Computed values

MnS2, iron-on-manganese substitution in a sheet, with 14.3% iron | PBEsol | work function φ: 5.70 eV
orthorhombic WScO4 in Cmmm | PBEsol (remark: without LO-TO splitting) | highest phonon wavenumber at q = 0 (without LO–TO splitting): 817 cm⁻¹